DFT results

r2SCAN+rVV10 gives hexamethyldisilazane adsorbed on Cu(111) (clean surface) (0.88 nm² cell) (remark: crowded by its periodic images) an energy change on adsorption of the intact molecule (negative if bound) of -0.82 eV.